Calculated properties

| crystal | space group | system | method | remark | result |
|---|---|---|---|---|---|
| In8P5As3 | P3m1 | neutral In vacancy (site 2 of 8), 48-atom cell, from the pure elements | r2SCAN | - | formation energy E_f 3.93 eV |
| chalcopyrite ZnSnAs2 | I-42d | Na substituting for Zn, 1 in 8 | PBEsol | doubtful | total spin moment ms of the cell 0.112 μB; largest on-site spin moment 0.011 μB |